DFT results

Task: estimate the DFT-r2SCAN result for Pr₄Ge₂I₃ (space group P-3m1).
Answer: product of λ and the phonons' mean square energy in r2SCAN 46 meV² and logarithmic mean energy of the phonons that couple in r2SCAN 11.4 meV

Q: What does r2SCAN+rVV10 give for ScCuBaS₃ (space group Cmcm)?
A: The formation energy is -1.9 eV/atom.

Task: estimate the DFT-r2SCAN result for MnNbGe (space group P-62m).
Answer: shear modulus 90 GPa and Young's modulus 226 GPa

Task: estimate the DFT-r2SCAN result for Ni₃MgSi₂ (space group P6/mmm).
Answer: density 5.56 g/cm³, energy above competing phases 34 meV/atom, cohesive energy 4.63 eV/atom and states at Fermi level 0.55 per eV per atom

Q: What does DFT-r2SCAN give for CrB-type ScSi (space group Cmcm)?
A: The ratio of the second-greatest to the greatest of the three principal plasma energies is 0.50, the share of sunlight that a flat surface absorbs is 50 %, the transmittance of daylight through a film 10 nm thick is 32 %, the plasmonic quality −ε1/ε2 at 250 nm is 0.00, the reflectance at 250 nm is 45 % and the contrast of the reflectance between polarisations at 250 nm is 3 points.

Task: estimate the DFT-r2SCAN result for δ′-Ti₂N.
Answer: product of λ and the phonons' mean square energy in r2SCAN, with any correction for spin-orbit coupling 457 meV² and logarithmic mean energy of the phonons that couple in r2SCAN, with any correction for spin-orbit coupling 26.5 meV

Task: estimate the DFT-r2SCAN result for the (041) facet of Ga₃Mg₅K (space group Cmcm).
Answer: surface energy 0.6 J/m2

Q: What does r2SCAN+DMFT at 600 K with a fixed double counting give for Mn3Pt5 (space group Cmmm)?
A: The daylight transmittance of a metal's 10 nm film by DMFT is 15 %, the paramagnet's gap in DMFT's optics is 0.0 eV, the weight of the conductivity under 0.5 eV by DMFT, as a share of the bands' is 52 %, the absorption coefficient at 5000 nm by DMFT is 35.4 per μm, the reflectance at 5000 nm by DMFT is 87 % and the solar absorptance of a flat surface by DMFT is 31.8 %.